Simulation summary

At the HSE06 hybrid DFT level, the N–H complex (N(O)–Hᵢ) in anatase titanium dioxide (I4₁/amd, no. 141) (charge +1, spin 1/2, about Cs symmetry, nucleus: O with 3 Ti at 1.93 to 1.98 Å, 3.09 Å from the atom with the most spin) (remark: this charge is never the stable one) shows a principal component of A(¹⁷O) with the smallest absolute value of -0.17 MHz, a ¹⁷O HFC principal value Aii (second largest in magnitude) of -0.35 MHz, a ¹⁷O A-tensor eigenvalue of largest magnitude of -4.48 MHz and an A_iso^core(¹⁷O) of 1.05 MHz.
At the HSE06 hybrid DFT level, Ga on Si's site in alpha-quartz SiO2 (P3221) (charge +1, spin 1, about C1 symmetry, nucleus: O with 2 Si at 1.59 to 1.64 Å, 2.48 Å from the atom with the most spin) (remark: HSE06, which gave the structure, may spread the hole too far) shows a principal component of A(¹⁷O) with the smallest absolute value of 8.16 MHz, a ¹⁷O HFC principal value Aii (second largest in magnitude) of 8.31 MHz, a ¹⁷O A-tensor eigenvalue of largest magnitude of -26.3 MHz and an A_iso^core(¹⁷O) of 9.56 MHz.
According to HSE06 hybrid DFT, Al on Zr's site in monoclinic ZrO2 (P21/c) (charge 0, spin 1/2, about C1 symmetry, nucleus: O with 1 Al at 1.86 Å and 2 Zr at 2.04 to 2.16 Å, 2.68 Å from the atom with the most spin) (remark: a lower, rearranged state exists) has a principal component of A(¹⁷O) with the smallest absolute value of -0.63 MHz, a ¹⁷O HFC principal value Aii (second largest in magnitude) of -0.70 MHz, a ¹⁷O A-tensor eigenvalue of largest magnitude of -16.7 MHz and an A_iso^core(¹⁷O) of 4.23 MHz.
According to HSE06 hybrid DFT, the Si–O complex (Si(Hf)–Oᵢ) in monoclinic hafnia (P2₁/c, no. 14) (charge -1, spin 1/2, about C1 symmetry, nucleus: O with 3 Hf at 2.00 to 2.14 Å and 1 O at 2.26 Å, 3.64 Å from the atom with the most spin) (remark: this charge is never the stable one) has a principal component of A(¹⁷O) with the smallest absolute value of -0.26 MHz, a ¹⁷O HFC principal value Aii (second largest in magnitude) of -0.46 MHz, a ¹⁷O A-tensor eigenvalue of largest magnitude of -16.8 MHz and an A_iso^core(¹⁷O) of 4.34 MHz.
At the HSE06 hybrid DFT level, Au on Ga's site in InGaZnO4 (P2/m) (Ga and Zn ordered in rows, charge +1, spin 1/2, about Cs symmetry, nucleus: O with 2 Zn at 2.00 Å, 1 Ga at 2.10 Å and 1 Au at 2.24 Å, with the most spin) shows a principal component of A(¹⁷O) with the smallest absolute value of 25.2 MHz, a ¹⁷O HFC principal value Aii (second largest in magnitude) of 25.7 MHz, a ¹⁷O A-tensor eigenvalue of largest magnitude of -236 MHz and an A_iso^core(¹⁷O) of 75.4 MHz.
According to HSE06 hybrid DFT, the N–O complex (Nᵢ–Oᵢ) in 4H-silicon carbide (4H polytype, charge +2, spin 1/2, about Cs symmetry, nucleus: O with 1 C at 1.43 Å and 2 Si at 1.71 to 1.74 Å, part of the defect, 2.11 Å from the atom with the most spin) has a principal component of A(¹⁷O) with the smallest absolute value of 1.13 MHz, a ¹⁷O HFC principal value Aii (second largest in magnitude) of 1.90 MHz, a ¹⁷O A-tensor eigenvalue of largest magnitude of -4.80 MHz and an A_iso^core(¹⁷O) of 1.64 MHz.
At the HSE06 hybrid DFT level, an Al monovacancy (V(Al)) in α-aluminum oxide (R3̄c, no. 167) (charge +3, spin 2, about C1 symmetry, nucleus: O with 4 Al at 1.88 to 2.03 Å, 2.47 Å from the atom with the most spin) (remark: a lower, rearranged state exists; the state is in doubt; the ground state is unsure) shows a principal component of A(¹⁷O) with the smallest absolute value of 1.23 MHz, a ¹⁷O HFC principal value Aii (second largest in magnitude) of 1.26 MHz, a ¹⁷O A-tensor eigenvalue of largest magnitude of -20.1 MHz and an A_iso^core(¹⁷O) of 5.91 MHz.
According to HSE06 hybrid DFT, the C–C complex (C(O)–C(O)) in beta-gallium(III) oxide (C2/m, no. 12) (charge -1, spin 1/2, on the O site with 3 Ga at a mean 1.87 Å and the O site with 3 Ga at a mean 1.87 Å, about C2h symmetry, nucleus: O with 3 Ga at 1.85 to 1.94 Å, 3.39 Å from the atom with the most spin, mean of 4 alike) has a principal component of A(¹⁷O) with the smallest absolute value of -0.70 MHz, a ¹⁷O HFC principal value Aii (second largest in magnitude) of -0.76 MHz, a ¹⁷O A-tensor eigenvalue of largest magnitude of -4.94 MHz and an A_iso^core(¹⁷O) of 0.95 MHz.